Computed values

- Ag9In5 (space group No. 156), Al_In (site 2 of 5), with 20% aluminum: HSE06 density of states N(E) averaged over approximately EF ± 0.4 eV 0.315 states/eV per atom
- YRh2Bi2 (space group No. 59), neutral V_Bi (10-fold site), calculated in a cell of 30 atoms: HSEsol density of states N(E) averaged over approximately EF ± 0.4 eV 0.440 states/eV per atom
- Ga8N7P (space group No. 8), neutral V_N (site 4 of 5), calculated in a cell of 32 atoms: r2SCAN computed largest eigenvalue gap in the neighborhood of the Fermi level 0.846 eV, computed gap between the highest occupied and lowest unoccupied levels 0.000 eV
- ordered Hf1.5Zr0.5CSn (space group No. 156), neutral V_C (next to 3 Hf and 3 Zr), calculated in a cell of 32 atoms: r2SCAN density of states N(E) averaged over approximately EF ± 0.4 eV 0.410 states/eV per atom
- YScCS (space group No. 186), (11-20) slab, d_slab = 7.1 Å: HSE06 mean NN distance 2.279 Å, geometric slab thickness excluding atomic radii 5.830 Å, minimum atomic pair distance r_min 2.099 Å
- In2Ga3AlN6 (space group No. 146): DD-r2SCANH computed largest eigenvalue gap in the neighborhood of the Fermi level 2.688 eV, computed gap between the highest occupied and lowest unoccupied levels 2.688 eV
- Cs2BiF6 (space group No. 225), (1 1 1) slab, d_slab = 10.7 Å: PBEsol surface energy 0.0 J m⁻²
- Cu2CrSe4 (space group No. 121), nanosheet, 2L: HSE06 computed minimum direct band gap 1.206 eV
- W3Mo3RuIr (space group No. 146), Pt_Ir, substitution level 1/4: r2SCAN-L (remark: doubtful: it includes the strain energy of another functional's geometry) substitutional energy 0.2 eV
- CaH4SeO6 (space group C2/c): RS-DDH computed largest eigenvalue gap in the neighborhood of the Fermi level 8.163 eV, computed gap between the highest occupied and lowest unoccupied levels 8.163 eV
- CdSiAsP (space group No. 24): r2SCAN ρ 4.537 g/cm3, mean NN distance 2.369 Å, a-axis lattice constant 5.763 Å, b-axis length 5.843 Å, cell length c 10.71 Å, average distance from P to its 4 nearest neighbors 2.427 Å
- W3Te4 (space group No. 148): HSE06 (remark: doubtful: it includes the strain energy of another functional's geometry) E_form -0.1 eV/atom